{"formula": "ordered BeSe0.5S0.5", "sg": "I-42d, tetragonal", "xc": "DD-RSH-CAM with spin-orbit coupling", "calculated minimum direct energy gap less the fundamental gap with the dielectric-dependent range-separated hybrid DD-RSH-CAM [eV]": 0.00}
{"formula": "Ge2Se3", "sg": "P-3m1, trigonal", "xc": "r²SCAN, from the optical spectrum", "plasma frequency of the Drude term [eV]": 4.33}
{"formula": "Y3AlC3", "sg": "Pnma, orthorhombic", "case": "(102) face", "xc": "r²SCAN", "surface energy σ [J/m2]": 1.56}
{"formula": "Cu2Ti3Nb2O12", "sg": "P-1, triclinic", "xc": "HSE06", "mean atomic volume [Å³ per atom]": 12.3}
{"formula": "InGe2O6", "sg": "P-31m", "case": "(21-31) surface", "xc": "r²SCAN+rVV10", "surface energy σ [J/m2]": 1.31}
{"formula": "Co4Sn3Sb6S3", "sg": "R-3, rhombohedral", "xc": "r²SCAN", "mean atomic volume [Å³ per atom]": 21.3}
{"formula": "Cs2AlTiO3N", "sg": "R3, rhombohedral", "xc": "r²SCAN, static, by perturbation theory", "max. static d_eff (all polarizations parallel) [pm/V]": 9.40, "powder-averaged static SHG coefficient [pm/V]": 6.59}
{"formula": "PtTe", "sg": "R-3m, rhombohedral", "xc": "r²SCAN+rVV10", "shear modulus of elasticity [GPa]": 29, "modulus of elasticity in tension [GPa]": 76}
{"formula": "Y3GaTe6", "sg": "Cmc21", "case": "temperature: 900, bands: hse06, carriers: holes, doping: 19", "xc": "perturbation theory (r²SCAN)", "optical dielectric constant (AMSET input)": 9.0}
{"formula": "Rb2Ge2O3", "sg": "I213, cubic", "xc": "r²SCAN+rVV10", "crystal density [g/cm^3]": 4.36, "formation energy ΔEcp relative to the most competing phases [meV/atom]": 54, "E_coh [eV/atom]": 4.24}
{"formula": "Ge2As2S7", "sg": "Fdd2", "case": "(001) surface", "xc": "r²SCAN", "surface energy σ [J/m2]": 0.23}
{"formula": "RuSb2As2", "sg": "P21/c", "xc": "r²SCAN+rVV10", "mean atomic volume [Å³ per atom]": 22.0}